According to DFT (r2SCAN), W2Mo (Fmmm, orthorhombic) has a W 5d electron count per atom (filled states) of 4.9, a barycentre of the filled part of the W 5d band referenced to the Fermi energy of -3.22 eV, a Mo 4d electron count per atom (filled states) of 5.2 and a barycentre of the filled part of the Mo 4d band referenced to the Fermi energy of -3.07 eV.

At the r²SCAN+rVV10 level, CH3CsN2O (P212121, orthorhombic) shows a Cs 5p electron count per atom (filled states) of 6.0, a normalized first moment of the occupied Cs 5p projected density of states about the VBM of -6.85 eV, a C 2p electron count per atom (filled states) of 1.7, a normalized first moment of the occupied C 2p projected density of states about the VBM of -5.55 eV, an O 2p electron count per atom (filled states) of 4.9 and a normalized first moment of the occupied O 2p projected density of states about the VBM of -2.40 eV.

According to r²SCAN+rVV10, Y2In3PuTe6 (C2/m, monoclinic) has an Y 4d electron count per atom (filled states) of 1.9, an In 5s electron count per atom (filled states) of 1.9, a normalized first moment of the occupied In 5s projected density of states about the VBM of -3.71 eV, an In 5p electron count per atom (filled states) of 1.1, a Pu 6d electron count per atom (filled states) of 2.1 and a Pu 5f electron count per atom (filled states) of 5.4.

At the DFT (r2SCAN) level, La3Co (Cmcm, orthorhombic) shows a La 5d electron count per atom (filled states) of 2.3, a barycentre of the filled part of the La 5d band referenced to the Fermi energy of -1.36 eV, a La 4f electron count per atom (filled states) of 0.2, a barycentre of the filled part of the La 4f band referenced to the Fermi energy of -1.13 eV, a Co 3d electron count per atom (filled states) of 7.9 and a barycentre of the filled part of the Co 3d band referenced to the Fermi energy of -1.54 eV.

At the DFT (r2SCAN) level, ordered BaAu2Ga1.5Al0.5 (P-4m2, tetragonal) shows a Ba 5p electron count per atom (filled states) of 6.0, a barycentre of the filled part of the Ba 5p band referenced to the Fermi energy of -13.47 eV, an Au 5d electron count per atom (filled states) of 9.6, a barycentre of the filled part of the Au 5d band referenced to the Fermi energy of -4.95 eV, a Ga 4s electron count per atom (filled states) of 1.5 and a barycentre of the filled part of the Ga 4s band referenced to the Fermi energy of -6.12 eV.

According to r²SCAN+rVV10, K2ZnTe2 (Ibam, orthorhombic) has a Te 5p electron count per atom (filled states) of 5.2 and a normalized first moment of the occupied Te 5p projected density of states about the VBM of -1.23 eV.

At the DFT (r2SCAN) level, YAuZnIn (F-43m, cubic) shows an In 5s electron count per atom (filled states) of 1.3, a barycentre of the filled part of the In 5s band referenced to the Fermi energy of -6.45 eV, an In 5p electron count per atom (filled states) of 2.8 and a barycentre of the filled part of the In 5p band referenced to the Fermi energy of -3.31 eV.

At the DFT (r2SCAN) level, LaIr4Zn8 (I4/mmm, tetragonal) shows a La 5d electron count per atom (filled states) of 2.6, a barycentre of the filled part of the La 5d band referenced to the Fermi energy of -3.22 eV, a La 4f electron count per atom (filled states) of 0.2, a barycentre of the filled part of the La 4f band referenced to the Fermi energy of -2.39 eV, an Ir 5d electron count per atom (filled states) of 8.5 and a barycentre of the filled part of the Ir 5d band referenced to the Fermi energy of -2.70 eV.

According to r²SCAN+rVV10, double perovskite Cs2AgAsBr6 has a Cs 5p electron count per atom (filled states) of 6.0, a normalized first moment of the occupied Cs 5p projected density of states about the VBM of -7.66 eV, an Ag 4d electron count per atom (filled states) of 9.8, a normalized first moment of the occupied Ag 4d projected density of states about the VBM of -3.20 eV, an As 4s electron count per atom (filled states) of 2.0 and a normalized first moment of the occupied As 4s projected density of states about the VBM of -10.29 eV.

At the r²SCAN+U level, CrVO4-type titanium(III) phosphate shows a Ti 3d electron count per atom (filled states) of 2.1, a normalized first moment of the occupied Ti 3d projected density of states about the VBM of -2.98 eV, a P 3p electron count per atom (filled states) of 1.0, a normalized first moment of the occupied P 3p projected density of states about the VBM of -7.23 eV, an O 2p electron count per atom (filled states) of 5.0 and a normalized first moment of the occupied O 2p projected density of states about the VBM of -4.92 eV.

At the DFT (r2SCAN) level, La5ZnIn4 (P4/mmm) shows a La 5d electron count per atom (filled states) of 2.3, a barycentre of the filled part of the La 5d band referenced to the Fermi energy of -1.62 eV, a La 4f electron count per atom (filled states) of 0.1, a barycentre of the filled part of the La 4f band referenced to the Fermi energy of -0.91 eV, a Zn 3d electron count per atom (filled states) of 9.9 and a barycentre of the filled part of the Zn 3d band referenced to the Fermi energy of -7.11 eV.

At the DFT (r2SCAN) level, HfRh6As4 (P-6m2, hexagonal) shows an As 4p electron count per atom (filled states) of 3.4 and a barycentre of the filled part of the As 4p band referenced to the Fermi energy of -5.27 eV.